First-principles data

Task: estimate the r²SCAN result for Hg1 Na2 S2 (C2/m).
Answer: shear modulus G 8.5 GPa and elastic modulus 22 GPa